monoclinic HfO$_2$ with a (110) twin boundary
functional: r2SCAN meta-GGA
remark: from thin grains and few k-points, so it can be tenths of an eV off; a lower structure may exist
highest occupied level vs. bulk VBM: 0.05 eV
energy of the lowest empty state relative to the bulk conduction-band edge: 0.24 eV

the Σ59 (7-13)[11-2] symmetric tilt grain boundary in diamond-cubic C
functional: r2SCAN meta-GGA
remark: from thin grains and few k-points, so it can be tenths of an eV off
highest occupied level vs. bulk VBM: -0.32 eV
energy of the lowest empty state relative to the bulk conduction-band edge: -0.04 eV

the (001) twin boundary in monoclinic ZrO2
functional: DFT (PBEsol)
remark: from thin grains and few k-points, so it can be tenths of an eV off; may depend on the cell's size
highest occupied level vs. bulk VBM: -0.10 eV
energy of the lowest empty state relative to the bulk conduction-band edge: 0.22 eV

SnO$_2$ (rutile) (201)[010] STGB
functional: DFT (PBEsol)
remark: from thin grains and few k-points, so it can be tenths of an eV off; the two grains' band edges are offset, which narrows the gap; may depend on the cell's size
highest occupied level vs. bulk VBM: -0.05 eV
energy of the lowest empty state relative to the bulk conduction-band edge: -0.10 eV

the Σ17 (410)[001] symmetric tilt grain boundary in diamond-cubic Si
functional: r2SCAN meta-GGA
remark: from thin grains and few k-points, so it can be tenths of an eV off
highest occupied level vs. bulk VBM: -0.19 eV
energy of the lowest empty state relative to the bulk conduction-band edge: 0.19 eV

Σ9 (114)[1-10] symmetric tilt grain boundary in rock-salt MgO
functional: DFT (PBEsol)
remark: from thin grains and few k-points, so it can be tenths of an eV off
highest occupied level vs. bulk VBM: 0.54 eV
energy of the lowest empty state relative to the bulk conduction-band edge: -1.33 eV

(211) twin boundary in rutile TiO2
functional: DFT (PBEsol)
remark: from thin grains and few k-points, so it can be tenths of an eV off; may depend on the cell's size
highest occupied level vs. bulk VBM: -0.06 eV
energy of the lowest empty state relative to the bulk conduction-band edge: 0.09 eV

(-101) interface between twin-related β-Ga$_2$O$_3$ domains
functional: r2SCAN meta-GGA
remark: from thin grains and few k-points, so it can be tenths of an eV off; the two grains' band edges are offset, which narrows the gap
highest occupied level vs. bulk VBM: 0.34 eV
energy of the lowest empty state relative to the bulk conduction-band edge: -0.17 eV

Σ3 [1-10] (55-1)/(117) asymmetrical tilt grain boundary in diamond-structure germanium
functional: r2SCAN meta-GGA
remark: from thin grains and few k-points, so it can be tenths of an eV off; the two grains' band edges are offset, which narrows the gap; may depend on the cell's size
highest occupied level vs. bulk VBM: -0.02 eV
energy of the lowest empty state relative to the bulk conduction-band edge: -0.24 eV